Simulation summary

spinel Rh$_2$LiO$_4$ / PBEsol / mass density: 6.06 g/cm3 / energy relative to the most stable decomposition products: 13 meV/atom / electronic density of states at the Fermi level N(E$_F$): 0.85 per eV per atom
FeCoNi2Ge2 (space group P-3m1, No. 164) / r²SCAN / G: 56 GPa / Young's modulus E: 152 GPa
orthorhombic FeCo$_2$SbO$_6$ (space group Pna2$_1$, #33) / r2SCAN+U / largest site-resolved magnetic moment: 3.87 μ_B / volume magnetization μ$_{0M}$: 0.00 T / magnetic energy difference ΔE = E$_{other}$ − E$_{FM}$ (lowest-energy other order): -49 meV per magnetic atom
Cu5Sc2AlF24 (space group P2/m) / LDA+U, by the generalised Bloch theorem / energy lowering from the most stable collinear to a spiral spin structure, calculated with generalised Bloch boundary conditions: 2.2 meV per magnetic atom / pitch length of the magnetic spiral calculated with the generalized Bloch theorem: 26 angstrom